- clean (010) face of orthorhombic NiSi (Pnma, shortest axis b), surface Ni atom (bonded to 5 Si, and to Cl of the adsorbate; 0.2 Å above the adsorbate-free surface's top heavy atom) beside reacted WCl5 (split into Cl4W (on Ni and Si) and Cl (on Si)), adsorbed at an areal density of 0.89/nm²: PBEsol ΔSCF on r2SCAN+rVV10 geometries (remark: its lab check passed, but had no case like this; the thin slab distorts; the surface is metastable, as it has a lower form; other products may be lower) ΔEB(Ni 2p3/2) relative to the substrate line -1.11 eV
- α-cristobalite SiO₂(101) surface with 4.9 single silanol groups per nm², Ni atom (in C3NiO3; bonded to 3 C, and to O of the surface) of the adsorbed product of the step Ni(CO)4 → Ni(CO)3* + CO, adsorbed at an areal density of 0.61/nm²: r2SCAN ΔSCF on r2SCAN+rVV10 geometries (remark: not checked against measurements; the product may have lower forms; less sure for a transition metal in a compound) nickel 2p3/2 core-electron binding energy shift (ΔCEBE) from Ni bonded to 4 C in gaseous Ni(CO)₄ -1.63 eV, Ni 2p3/2 BE shift, initial-state part (reference: Ni bonded to 4 C in gas-phase Ni(CO)₄) -1.16 eV, final-state contribution to the Ni 2p3/2 core-level shift relative to Ni bonded to 4 C in gas-phase Ni(CO)₄ -0.47 eV
- clean (110) surface of tungsten, Ni atom (in C3NiO3; bonded to 3 C, and to 3 W of the surface) of the adsorbed product of the step Ni(CO)4 → Ni(CO)3* + CO*, adsorbed at an areal density of 0.88/nm²: r2SCAN ΔSCF on r2SCAN+rVV10 geometries (remark: not checked against measurements; the product may have lower forms; less sure for a transition metal in a compound) Ni 2p3/2 BE shift from Ni with 4 bonded C neighbors in Ni(CO)₄ vapor (WF of the adsorbate-free surface added) -3.43 eV, Ni 2p3/2 binding-energy shift excluding final-state relaxation, with the pre-adsorption surface work function added (reference: Ni bonded to 4 C in gas-phase Ni(CO)₄) -0.83 eV, final-state (FS) term of the Ni 2p3/2 CLS (ref. Ni bound to 4 C in Ni(CO)₄ gas, adsorbate-free surface WF added) -2.60 eV